r²SCAN+SOC predicts that W4TaZr (P6_3mc, no. 186) (remark: doubtful: it includes the strain energy of another functional's geometry) has a mixing enthalpy with respect to P63/mmc TaW2 and P63/mmc ZrW2 of -3.808 meV atom⁻¹.